{"formula": "ordered Ga0.75Al0.25N", "sg": "Pmm2, No. 25", "case": "carbon atom occupying a nitrogen lattice site (next to 1 Al and 3 Ga), substituted fraction x = 1/16", "xc": "PBEsol", "remark": "doubtful", "net spin moment of the cell [μB]": 0.344, "largest spin moment on one atom [μB]": 0.100}
{"formula": "AgP2BiSe6", "sg": "R-3", "case": "sheet, 1 layer", "xc": "rev-vdW-DF2", "cleavage energy [J/m2]": 0.28}
{"formula": "(11-20) PbCdSTe surface", "sg": "R3m, No. 160", "case": "6.3-Å-thick slab", "xc": "HSE06@PBE", "calculated band gap [eV]": 2.50}
{"formula": "V8Co", "sg": "I4/mmm, No. 139", "xc": "MEAM (force field)", "volume [Å³/atom]": 13.3}
{"formula": "TaB2", "sg": "P-3m1, No. 164", "case": "gallium atom occupying a tantalum lattice site, substituted fraction x = 1/18", "xc": "PBEsol", "substitution energy [eV]": 4.04}
{"formula": "La3Ru", "sg": "Pnma, No. 62", "case": "cobalt atom occupying a ruthenium lattice site, substituted fraction x = 1/8", "xc": "PBEsol", "density of states within about 0.4 eV of the Fermi level [states/eV per atom]": 1.151}
{"formula": "(100) BaSn2Ge2 surface", "sg": "I4/mmm, No. 139", "case": "9.8-Å-thick slab", "xc": "PET-OMat-S (machine-learned potential)", "surface energy [J/m2]": 0.32}
{"formula": "PtPd9Au2", "sg": "P4/mmm, No. 123", "case": "neutral vacant gold site, 24-atom supercell, referenced to the pure elements", "xc": "PBEsol", "defect formation energy [eV]": 1.78}
{"formula": "ordered InP0.5As0.5", "sg": "Pca21, No. 29", "xc": "GAM", "remark": "doubtful: it includes the strain energy of another functional's geometry", "energy of formation [eV/atom]": 0.10}
{"formula": "Ca3PdGa3Sn2", "sg": "P-62m, No. 189", "xc": "LDA", "calculated band gap [eV]": 0.00}
{"formula": "(001) Co4InO8 surface", "sg": "F-43m, No. 216", "case": "12.2-Å-thick slab", "xc": "HSE06", "remark": "doubtful: differences from other cells or methods may come from unequal k-meshes, smearings or other settings", "ionization energy [eV]": 6.64}
{"formula": "MgCdZn4O6", "sg": "P3", "case": "neutral Zn vacancy (site 2 of 2), 36-atom cell", "xc": "HISS", "calculated widest gap near the Fermi level [eV]": 1.911, "calculated gap between filled and empty levels [eV]": 0.460, "net spin moment of the cell [μB]": 2, "largest spin moment on one atom [μB]": 0.563}
{"formula": "Zr12Mn2CuAu", "sg": "Cmmm", "xc": "PBEsol", "energy of formation [eV/atom]": -0.11}
{"formula": "Al4PAs2Sb", "sg": "I-42m, No. 121", "xc": "r²SCAN+rVV10", "hole mass (harmonic mean over directions) [m_e]": 0.317}
{"formula": "HgZn4Se2Te3", "sg": "R3m, No. 160", "xc": "r2SCAN", "volume [Å³/atom]": 27.5}
{"formula": "V5W3", "sg": "Cmmm, No. 65", "xc": "PBEsol", "volume [Å³/atom]": 14.0}
{"formula": "TaMo3Se6Te2", "sg": "P-6m2, No. 187", "case": "bismuth atom occupying a molybdenum lattice site (site 1 of 2), substituted fraction x = 1/12", "xc": "HSE06+D3(BJ)", "remark": "doubtful: the cells may differ in a second way, such as a distortion that only some of them made, so their differences needn't come from the stated change", "density of states within about 0.4 eV of the Fermi level [states/eV per atom]": 0.295}
{"formula": "Sb2STe2", "sg": "Pm", "case": "sheet, 1 layer", "xc": "r²SCAN+D3(BJ)", "remark": "doubtful", "ionization energy [eV]": 5.47}
{"formula": "Sc2InSe", "sg": "R-3m", "case": "(11-20) surface, 7.3 Å film", "xc": "PBEsol", "density of states within about 0.2 eV of the Fermi level [states/eV per atom]": 0.836}
{"formula": "(11-20) Ti2PdN surface", "sg": "R-3m, No. 166", "case": "7.3-Å-thick slab", "xc": "HISS", "work function [eV]": 3.40}
{"formula": "PdTe2", "sg": "P-3m1", "xc": "PBEsol", "density of states within about 0.4 eV of the Fermi level [states/eV per atom]": 0.491}
{"formula": "(001) T-YNbO4 surface", "case": "10.9-Å-thick slab", "xc": "r2SCAN", "ionization energy [eV]": 7.56}
{"formula": "AgCu2Sn4", "sg": "R-3m, No. 166", "xc": "PBEsol", "volume [Å³/atom]": 20.9}
{"formula": "Co11Pd3", "sg": "P3m1, No. 156", "xc": "WC", "remark": "doubtful: it includes the strain energy of another functional's geometry", "energy of formation [eV/atom]": 0.08}